With r²SCAN, with faces that a learned potential relaxed and DFT didn't, we obtain for BaZn$_2$O$_3$ (Cmc2$_1$, no. 36) an E$_f$ (5 nm NP, from slabs relaxed by MLIP, not DFT) of -1.928 eV atom⁻¹.
In the lab, Bi12GeO20 (I23) shows an optical gap of 3.0 eV (absorption edge, approximate). Calculations on Bi12GeO20 (I23) with HSEsol yield a calculated electronic band gap of 3.57 eV.
With r²SCAN+rVV10, we obtain for RaTaS$_3$ (P6$_3$/mmc, no. 194) a total magnetic moment per atom of 0.00 μB per atom.
With r²SCAN+rVV10, we obtain for the (201) face of SrLaPt (Pnma, no. 62) an electron work function of 2.60 eV.
With HSE06, we obtain for Na$_2$ZnPtO$_4$ (P2/m, no. 10) a formation energy from the elements of -1.25 eV atom⁻¹.
With r2SCAN, we obtain for Ag$_2$BeSiTe$_4$ (I$\bar{4}$2m, no. 121) a cell volume per atom of 28.2 Å³ per atom.
Calculations on Cd2ZnS3 (Cc) with r²SCAN+rVV10 yield a total magnetic moment per atom of 0.00 μB per atom.
Calculations on the (001) face of LiGa$_2$AsSe$_2$ (I$\bar{4}$m2, no. 119) with r²SCAN+rVV10 yield a VBM depth below vacuum of 4.07 eV.